First-principles data

With GGA-PBEsol, we obtain for rhombohedral AlGaPSb (R3m) (remark: doubtful: the gap is so narrow that the bands may be inverted) a hole mass (harmonic mean over directions) of 0.125 m_e.

Calculations on InGa2AlS6 (R3) with GGA-PBE yield a hole mass (harmonic mean over directions) of 0.622 m_e.

Calculations on Sc2Ge2Te5 (P-3m1) (+2% biaxial strain in the (0001) plane) with rev-vdW-DF2 yield a hole mass (harmonic mean over directions) of 0.580 m_e, an energy relative to the unstrained cell of 5.528 meV/atom and a mean in-plane stress, positive in tension of 1.545 GPa.

Calculations on rhombohedral Pb₆SnTe₇ (R3̄) with rSCAN (remark: doubtful) yield a hole mass (harmonic mean over directions) of 0.094 m_e.

With r²SCAN+D3(BJ), we obtain for hexagonal In₄S₃Se (P6̄m2) a hole mass (harmonic mean over directions) of 0.322 m_e and an energy relative to the P3m1 order of 0.023 meV/atom.

With GGA-PBEsol, we obtain for defect chalcopyrite Ga₂S₄Zn (I4̄) (+2% biaxial strain in (001), no Poisson relaxation) a hole mass (harmonic mean over directions) of 0.445 m_e, an energy relative to the unstrained cell of 4.594 meV/atom and a mean in-plane stress, positive in tension of 1.907 GPa.

With GGA-PBE, we obtain for tetragonal O₆SnSr₂Zr (P4mm) (remark: doubtful) a hole mass (harmonic mean over directions) of 1.400 m_e.

Calculations on cubic AgF₆InRb₂ (Fm3̄m) with optB88-vdW (remark: doubtful) yield a hole mass (harmonic mean over directions) of 2.017 m_e.

Calculations on a 2D sheet of Mo₂SSe₃ with GGA-PBE yield a hole mass (harmonic mean over directions) of 0.597 m_e.

With GGA-PBE, we obtain for monoclinic Al₃GaO₆ (Cm) (+2% strain along [100], no Poisson relaxation) a hole mass (harmonic mean over directions) of 4.275 m_e, an energy relative to the unstrained cell of 2.744 meV/atom and a uniaxial stress, positive in tension of 4.734 GPa.

Calculations on trigonal GaIn₃Se₄ (P3m1) (uniaxial strain ε = -1% along [11̄00]) with PBE+D3(BJ) yield a hole mass (harmonic mean over directions) of 0.138 m_e, an energy relative to the unstrained cell of 0.520 meV/atom and a uniaxial stress, positive in tension of -0.586 GPa.

Calculations on monoclinic BiNaP₂Se₆ (P2₁) (+1% biaxial strain in (001), no Poisson relaxation) with revPBE+D3(BJ) yield a hole mass (harmonic mean over directions) of 1.339 m_e.